tetragonal TiMoAl6 [No. 123], (113) face by DFT (r2SCAN) → specific surface energy 1.80 J m-2
CaMg2Sb2 [P-3m1] by DFT (r2SCAN) → ΔH_f -0.89 eV per atom
hexagonal CaCu5 [No. 191], (21-31) face by DFT (r2SCAN) → specific surface energy 1.37 J m-2
orthorhombic HgCdS2 [No. 33], temperature: 300 by DFT (PBEsol) → largest principal value of the PBEsol BTE lattice thermal conductivity tensor at room temperature 1.43 W/(m K), average κ_L at room temperature without isotope scattering (PBEsol, phonon BTE) 1.40 W/(m K), PBEsol-BTE ratio of four-phonon to total scattering for heat-transporting modes at room temperature 33.5 %, thermal-conductivity-weighted median phonon mean free path Λ_50 at room temperature (Boltzmann transport, PBEsol) 41.4 nm, κ_lat (a axis, 300 K, PBEsol BTE) 1.43 W/(m K), κ_L along b at room temperature (BTE, PBEsol) 1.33 W/(m K)
ScMg3Pt4 [Pmma] by DFT (r2SCAN) → hyperbolic window width ΔE 0.00 eV, chroma √(a*² + b*²) 9, lightness L* 85, a* 0.00, colour coordinate b* 9, lowest of the three principal plasma energies 5.15 eV
cubic Ca6HfO8 [No. 225] by hybrid DFT (HSE06) → κ_ph(300 K) along a from HSE06 Boltzmann transport calculations 6.86 W/(m K), lattice thermal conductivity along the b axis at room temperature from the Boltzmann transport equation with HSE06 6.86 W/(m K), HSE06 lattice thermal conductivity κ_lat in the c direction at room temperature from the phonon Boltzmann equation 6.86 W/(m K), phonon mean free path at 50% cumulative lattice thermal conductivity at room temperature (BTE, HSE06) 47.9 nm, average isotopically pure lattice thermal conductivity at room temperature (BTE, HSE06) 6.94 W/(m K), Γ_4ph/Γ_total of heat-carrying modes (300 K, BTE, HSE06) 4.3 %
hexagonal Zr2CBi [No. 194] by the bands' velocities (r2SCAN, with PBEsol's spin-orbit correction) → unscreened plasma frequency (r2SCAN, spin-orbit corrected where applicable) 5.24 eV
HgGa4Sb4Te [R3m] by r2SCAN, without spin-orbit coupling, over all directions → electron band mass 0.02 m_0
double perovskite Sr2CaReO6, (10-2) face by DFT (r2SCAN) → specific surface energy 1.18 J m-2
triclinic AgSe6Br2 [No. 2] by hybrid DFT (HSE06) (remark: the magnetic order is undecided) → maximum atomic magnetic moment μ_max 0.26 μB, magnetization 0.00 T
erniggliite (Tl2SnAs2S6) by HSE06 with spin-orbit coupling where it matters, averaged at 300 K → HSE06 mean hole effective mass m_h* 0.94 m_0
KAs [P212121] by strained cells' levels (r2SCAN, without spin-orbit coupling) → valence-band deformation potential 1.0 eV